How well do first-principles methods describe LaFeSiH (P4/nmm)?

Band gap. Calculations give 0.00 eV with DFT (PBEsol) and 0.00 eV with r2SCAN meta-GGA. In the lab it is 0 eV (ZrCuSiAs type, a metal, no gap).